DFT results

According to GGA-PBEsol, white tin (tin) (+1% isotropic strain within the (001) plane) has a DOS within ~0.2 eV of E<sub>F</sub> of 0.477 states/eV per atom, a ⟨v<sub>F</sub>⟩ of 12.80 10⁵ m/s, a strain energy of 1.934 meV per atom and an average in-plane stress (σ<sub>xx</sub> + σ<sub>yy</sub>)/2 (tensile > 0) of 1.114 GPa.

According to r²SCAN, Cd<sub>4</sub>Sb<sub>2</sub>O [I4/mmm, No. 139] has a DOS within ~0.2 eV of E<sub>F</sub> of 0.186 states/eV per atom.

At the GGA-PBEsol level, Be<sub>3</sub>Zn<sub>3</sub>S<sub>4</sub>Se<sub>2</sub> [Cm, No. 8] (+1% uniaxial deformation along [001]) shows a harmonic average of the effective mass of holes over crystal directions of 0.401 m₀.

According to GGA-PBEsol, TaMo<sub>2</sub>CN<sub>2</sub> [Cm, No. 8] (-0.8% isotropic strain within the (100) plane) has an atomic volume of 10 Å^3/atom.

According to r²SCAN, lutetium nickel borocarbide (LuNi<sub>2</sub>B<sub>2</sub>C) [I4/mmm, No. 139] (at p = 4 GPa) has an atomic volume of 10 Å^3/atom.

According to HSE06@PBE, a sheet of Sn3S4Se2 (+1.5% biaxial strain in its plane) (remark: doubtful) has a CBM depth below vacuum of 4.9 eV.

At the HSE06@PBE level, gallium oxide (Ga<sub>2</sub>O<sub>3</sub>) [R3m, No. 160] shows a calculated bandgap energy of 3.5 eV. Experimentally, Ga2O3 (monoclinic, C2/m) has a band gap of 4.9 eV.

At the GGA-PBE level, FeCu<sub>4</sub> [R-3m, No. 166] shows an a-axis lattice constant of 2.551 Å, a cell length c of 31.76 Å, a density ρ of 8.627 g cm⁻³ and a mean NN distance of 2.551 Å.

At the SevenNet-l3i5 (machine-learned potential) level, Sn4SSe3 [Imma] shows an atomic volume of 27 Å^3/atom.

According to Stillinger-Weber (force field), Cd<sub>2</sub>SSe [P3m1, No. 156] has a bulk elastic modulus of 57 GPa.

At the GGA-PBEsol level, NiAs-type platinum monobismuthide shows a heat of formation of -0.3 eV/atom.

At the MACE-MPA-0 (machine-learned potential) level, VCo3GeSi3 [R3] shows a lowest q = 0 optical phonon frequency ν<sub>opt</sub> (minus sign if imaginary) of 140.2 1/cm.

According to r²SCAN, cadmium diarsenide (CdAs<sub>2</sub>) [I4<sub>1</sub>22, No. 98] (+2% equibiaxial strain in (001), other strain components zero) has a mean NN distance of 2.554 Å, a distance from arsenic to the closest atom in its first coordination shell of 2.450 Å and a d<sub>max</sub> from As to its first coordination shell of 2.762 Å.

At the WC level, PdPt [R-3m, No. 166] shows a DOS within ~0.2 eV of E<sub>F</sub> of 1.761 states/eV per atom and a ⟨v<sub>F</sub>⟩ of 3.615 10⁵ m/s.

According to GGA-PBEsol, YFe2 [P63/mmc] (+0.75% biaxial strain in the (0001) plane) has a strain component in the direction normal to (0001) of -0.626 %.

According to GGA-PBE, Mg<sub>4</sub>GeSiO<sub>8</sub> [I-4, No. 82] has a density ρ of 3.196 g cm⁻³, a mean NN distance of 1.792 Å, an a-axis lattice constant of 7.122 Å, a cell length c of 6.678 Å and a mean bond length between the Mg site and its 4 nearest neighbours of 1.994 Å.

According to MACE-MPA-0 (machine-learned potential), MgCd2MnS4 [Pm] (remark: without LO-TO splitting) has a top zone-centre optical mode of 297 1/cm.

At the DFT-LDA level, platinum ditelluride (PtTe<sub>2</sub>) [P-3m1, No. 164] (remark: without LO-TO splitting) shows a top zone-centre optical mode of 172 1/cm.

According to GGA-PBEsol, Ge<sub>3</sub>Si<sub>3</sub>N<sub>8</sub> [P-6, No. 174] (+1% uniaxial deformation along [0001]) has a strain energy of 1.488 meV per atom and a uniaxial stress (tension positive) of 4.163 GPa.

At the PET-MAD-S 1.6 (machine-learned potential) level, ZrSnS<sub>4</sub> [P-3m1, No. 164] (remark: doubtful: it includes the strain energy of another functional's geometry) shows a heat of formation of -1.2 eV/atom.

At the DFT-LDA level, Fe<sub>2</sub>IrCo [Cmmm, No. 65] shows a magnetic moment of 1.8 μB/atom.

At the GGA-PBEsol level, NbWO<sub>4</sub> [Cmmm, No. 65] shows an a-axis lattice constant of 6.983 Å, a b lattice parameter of 7.043 Å, a cell length c of 2.763 Å, a density ρ of 8.326 g cm⁻³ and a mean NN distance of 1.992 Å.

According to MACE-MPA-0 (machine-learned potential), CsCl-type ScCu has a polycrystalline longitudinal sound velocity of 5.111 km s⁻¹, a transverse sound velocity v<sub>t</sub> of the polycrystalline aggregate of 2.852 km s⁻¹ and a θ<sub>D</sub>^el of 365.2 K.

According to GGA-PBE, HfSnSi2O8 [I-4m2] has a calculated minimum direct energy gap of 2.983 eV.